r²SCAN+rVV10 shifted to the HSE06 gap gives PbKSb (P6₃mc) an ordinary refractive index at 589 nm of 4.85 and a refractive index for 589 nm light polarised parallel to the c-axis of 2.91.
r2SCAN predicts that RuVNbTa (P4mm) has a plasma energy of 5.08 eV, a r.m.s. Fermi speed of 5.82 ×10⁵ m/s, a ρ·λ of 11.6 ×10⁻¹⁶ Ω m², a min. plasma freq. of 4.32 eV, a maximum plasma frequency of 5.43 eV and an electrical resistivity times electron mean free path (ρ·λ) for transport along the best axis of 10.2 ×10⁻¹⁶ Ω m².